Calculated properties

r2SCAN meta-GGA predicts that Ba2NiAgN [P4/mmm] has a N(E) within ~0.2 eV of EF of 0.507 states/eV per atom, a direction-averaged Drude plasma frequency of 3.341 eV, an ωp (basal plane) of 2.898 eV, a c-axis unscreened plasma energy of 4.087 eV, an orientation-averaged ρλ product of 22.79 10⁻¹⁶ Ω m² and a basal-plane ρλ of 32.52 10⁻¹⁶ Ω m².
DFT (PBEsol) gives MgSiF6 [Fm-3m] (remark: without LO-TO splitting) a highest optical phonon frequency at Γ of 734 1/cm.